{"compound": "KH", "space_group": "Fm-3m", "system": "neutral H vacancy, 32-atom cell", "method": "r2SCAN", "average outward breathing displacement of the defect's nearest neighbours [angstrom]": 0.091, "maximum host-atom displacement Δr_max [angstrom]": 0.091}
{"compound": "BaIrGa2(11-20) surface", "space_group": "R-3m", "system": "8.6 Å thick layer", "method": "r2SCAN", "average DOS within approximately ±0.2 eV of the Fermi level [states/eV per atom]": 0.661}
{"compound": "Sc2Cu4Ni2Ge", "space_group": "C2/m", "method": "SevenNet-0 (machine-learned potential)", "shear sound speed (polycrystalline) [km/s]": 2.049, "Debye temperature (elastic) [K]": 285.0}
{"compound": "InAsF6", "space_group": "R-3", "method": "HISS+SOC", "calculated energy band gap [eV]": 5.18}